Calculated properties

[HSE06-D3//r2SCAN+rVV10] SiHMe3 adsorbed on amorphous HfO2 with 6.7 F per nm², coverage 0.84 per nm², intact (remark: not checked against measurements; one small patch, and a learned potential made the glass; the surface is metastable, as it has a lower form): binding energy to the surface (negative if bound) = -1.04 eV